Simulation summary

Crystal & Symmetry & Case & Method & Remark & Result & measured \\
\hline
Sc$_4$Pt$_2$AgCu & R$\bar{3}$m & neutral Sc on the Pt site (Sc$_{\mathrm{Pt}}$), 32-atom cell & r2SCAN+SOC & - & DOS near E$_F$ (about ±0.4 eV) 0.708 states/eV per atom & - \\
AlB2-type TaB2 & P6/mmm & (10-11) surface, 16.6 Å film & HSE06 & - & DOS near E$_F$ (about ±0.2 eV) 0.221 states/eV per atom & - \\
NaGaAs(0 0 1) surface & C2/m & 21.3 Å film & LAK & - & computed energy band gap 0.75 eV & - \\
TaSn$_3$S$_7$Se & P3m1 & neutral S vacancy (V$_{\mathrm{S}}$) (site 5 of 7), 36-atom cell, from the pure elements & r2SCAN+D3(BJ)-ATM & - & E$_{form}$ 1.91 eV & - \\
InGaSeTe & P3m1 & two-dimensional structure, 2 layers & TASK & doubtful & EA 4.35 eV & - \\
Ag5Al2 & R-3m & - & PBEsol & - & volume per atom 16.4 Å³/atom & - \\
CsCrTe$_2$(11$\bar{2}$0) surface & R$\bar{3}$m & 8.3 Å film & MS0 & - & magnetic moment 0.75 Bohr magnetons per atom & - \\
ordered In$_{2.5}$Ga$_{0.5}$S$_4$ & I$\bar{4}$ & neutral H at an interstitial site (H$_{\mathrm{i}}$), 28-atom cell, from the pure elements & MACE-MPA-0 (machine-learned potential) & - & E$_{form}$ 0.67 eV & - \\
CsRbZn$_2$P$_2$ & P$\bar{3}$m1 & - & PBEsol & - & elastic Debye temperature θ$_D$ 276.1 K & - \\
Ga4AlSb5 & I-4 & (100) surface, 14.5 Å film & HSE06 & - & computed minimum direct band gap 1.130 eV & Al0.2Ga0.8Sb (alloy, F-43m): band gap 0.94 eV (300 K, cast ingot, p-type 8.6e17 to 2.8e18 cm-3, optical) \\
Sb$_3$AsSe$_6$ & P2$_1$/m & two-dimensional structure, 1 layer & HSE06+D3 & - & computed minimum direct band gap 1.246 eV & - \\
TaAu$_5$(1 1 0) surface & C2/m & 11.1 Å film & PBEsol & - & E$_{surf}$ 1.48 J/m2 & - \\